Calculated properties

The 99Ru nuclear gamma resonance (NGR) spectrum of La<sub>2</sub>Ru<sub>2</sub>Zn<sub>3</sub> (C2/m, monoclinic) was studied in DFT-r2SCAN, where its Ru IS vs. Ru metal equals -0.21 mm/s, its Mössbauer quadrupole coupling of ruthenium equals 1.14 mm/s, its V<sub>zz</sub>(Ru) equals 14.7 ×10²¹ V/m² and its EFG asymmetry parameter η at the Ru site equals 0.90.

Within DFT-r2SCAN, the 99Ru Mössbauer spectrum of Cr3Ru (P4/mmm) is found to have a Ru IS vs. Ru metal of -0.02 mm/s, a Mössbauer quadrupole coupling of ruthenium of -0.02 mm/s, a V<sub>zz</sub>(Ru) of -0.23 ×10²¹ V/m² and an EFG asymmetry parameter η at the Ru site of 0.00.